When Ir3 Sc2 Ti2 (R3̄m) is calculated with DFT (r2SCAN), the density of states within about 0.2 eV of the Fermi level is 0.365 states/eV per atom.

When NbRu2Ni (P4/mmm) is calculated with OFR2, the density of states within about 0.2 eV of the Fermi level is 0.831 states/eV per atom and the mean Fermi velocity is 4.260 10⁵ m/s.

When Lu1 Mg1 Ni2 P2 (P3̄m1) (fixed MgLaNi₂P₂ cell) is calculated with DFT (r2SCAN), the density of states within about 0.2 eV of the Fermi level is 0.595 states/eV per atom.

We ran DFT (PBEsol) on S2 Sc1 Sr1 (R3̄m) (fixed CaScS₂ cell) and found that its density of states within about 0.2 eV of the Fermi level is 0.373 states/eV per atom, its mean Fermi velocity is 5.845 10⁵ m/s, its shear modulus (Hill average) is 60.55 GPa, its Young's modulus (Hill average) is 153.8 GPa, its elastic constant C11 is 181.2 GPa and its elastic constant C12 is 56.13 GPa.

When TaNbCo3Al3 (P4mm) (+2% biaxial strain in the (001) plane) is calculated with SCAN (remark: doubtful: the average over energy may be far from the value at the Fermi level itself, and can even change the other way), the density of states within about 0.2 eV of the Fermi level is 0.812 states/eV per atom.

We ran AM05 on Al2 Co1 Fe1 Ir2 Ta2 (P4̄m2) and found that its density of states within about 0.2 eV of the Fermi level is 0.600 states/eV per atom, its spin polarisation near the Fermi level is 36.17 % and its largest spin moment on one atom is 1.276 μB.

We ran DFT (r2SCAN) on Ag1 In5 (Cmmm) ((100) plane strained biaxially by -1.6%) and found that its density of states within about 0.2 eV of the Fermi level is 0.411 states/eV per atom, its energy relative to the unstrained cell is 2.340 meV/atom and its mean in-plane stress, positive in tension is -0.854 GPa.

We ran DFT (r2SCAN) on RuO2 (C2/m) (+0.5% biaxial strain in the (001) plane) and found that its density of states within about 0.2 eV of the Fermi level is 0.509 states/eV per atom, its energy relative to the unstrained cell is 0.366 meV/atom and its mean in-plane stress, positive in tension is 1.196 GPa.

We ran AM05 on C2 Ge3 Si3 (Pm) ((001) plane strained biaxially by +1%) and found that its density of states within about 0.2 eV of the Fermi level is 0.163 states/eV per atom.

We ran DFT (PBEsol) on Ce2Cu2AlGa5 (Amm2) and found that its density of states within about 0.2 eV of the Fermi level is 1.754 states/eV per atom and its largest spin moment on one atom is 0.399 μB.

When Mo6 W1 (C2/m) ((001) plane strained biaxially by +0.8%) is calculated with SG4, the density of states within about 0.2 eV of the Fermi level is 0.622 states/eV per atom.

We ran vdW-DF2 on Co8 Mn1 (I4/mmm) and found that its density of states within about 0.2 eV of the Fermi level is 1.272 states/eV per atom, its spin polarisation near the Fermi level is -44.14 % and its largest spin moment on one atom is 2.856 μB.